With r2SCAN meta-GGA, we obtain for ScFe3B4 (Cmcm) a Drude plasma energy ħΩ_p of 2.19 eV, a root-mean-square Fermi velocity of 2.35 ×10⁵ m/s, a ρ0λ product of 25.9 ×10⁻¹⁶ Ω m², a minimum unscreened plasma frequency of 1.40 eV, a plasma frequency along the direction where it is highest of 2.85 eV and a best-axis ρλ of 18.1 ×10⁻¹⁶ Ω m².
With r2SCAN meta-GGA, we obtain for TiZrSc (P-3m1) a Drude plasma energy ħΩ_p of 2.94 eV, a root-mean-square Fermi velocity of 3.07 ×10⁵ m/s, a ρ0λ product of 18.6 ×10⁻¹⁶ Ω m², a minimum unscreened plasma frequency of 1.85 eV, a plasma frequency along the direction where it is highest of 3.36 eV and a best-axis ρλ of 14.5 ×10⁻¹⁶ Ω m².
Calculations on SrCuVTe3 (P21/m) with r2SCAN+rVV10 yield a Drude plasma energy ħΩ_p of 0.96 eV, a root-mean-square Fermi velocity of 1.39 ×10⁵ m/s, a ρ0λ product of 81.9 ×10⁻¹⁶ Ω m², a minimum unscreened plasma frequency of 0.62 eV, a plasma frequency along the direction where it is highest of 1.15 eV and a best-axis ρλ of 63.8 ×10⁻¹⁶ Ω m².
Calculations on AlZrMg14 (P-6m2) with r2SCAN meta-GGA yield a Drude plasma energy ħΩ_p of 4.12 eV, a root-mean-square Fermi velocity of 6.37 ×10⁵ m/s, a ρ0λ product of 20.1 ×10⁻¹⁶ Ω m², a minimum unscreened plasma frequency of 2.91 eV, a plasma frequency along the direction where it is highest of 4.60 eV and a best-axis ρλ of 16.7 ×10⁻¹⁶ Ω m².
With r2SCAN meta-GGA, we obtain for Pt7Ag6 (R-3m) a Drude plasma energy ħΩ_p of 4.41 eV, a root-mean-square Fermi velocity of 5.28 ×10⁵ m/s, a ρ0λ product of 14.6 ×10⁻¹⁶ Ω m², a minimum unscreened plasma frequency of 2.40 eV, a plasma frequency along the direction where it is highest of 5.13 eV and a best-axis ρλ of 11.1 ×10⁻¹⁶ Ω m².
With r2SCAN meta-GGA, we obtain for ScMg2Pd2Ga (Pmc21) a Drude plasma energy ħΩ_p of 4.13 eV, a root-mean-square Fermi velocity of 5.21 ×10⁵ m/s, a ρ0λ product of 16.1 ×10⁻¹⁶ Ω m², a minimum unscreened plasma frequency of 3.45 eV, a plasma frequency along the direction where it is highest of 4.50 eV and a best-axis ρλ of 12.3 ×10⁻¹⁶ Ω m².
Calculations on Ga2Au3Cu (Pmmn) with r2SCAN meta-GGA yield a Drude plasma energy ħΩ_p of 6.27 eV, a root-mean-square Fermi velocity of 8.91 ×10⁵ m/s, a ρ0λ product of 11.7 ×10⁻¹⁶ Ω m², a minimum unscreened plasma frequency of 6.04 eV, a plasma frequency along the direction where it is highest of 6.62 eV and a best-axis ρλ of 11.3 ×10⁻¹⁶ Ω m².
Calculations on Ba6Li3I14 (P3) with r2SCAN+rVV10 yield a Drude plasma energy ħΩ_p of 0.76 eV, a root-mean-square Fermi velocity of 2.28 ×10⁵ m/s, a ρ0λ product of 218 ×10⁻¹⁶ Ω m², a minimum unscreened plasma frequency of 0.36 eV, a plasma frequency along the direction where it is highest of 1.21 eV and a best-axis ρλ of 90.9 ×10⁻¹⁶ Ω m².